Computed values

C$_2$H$_{12}$F$_6$N$_2$Si (methylammonium hexafluorosilicate) (C2/c, monoclinic), at a pressure of 3 GPa; DFT (LDA); mean electron effective mass: 0.96 m_e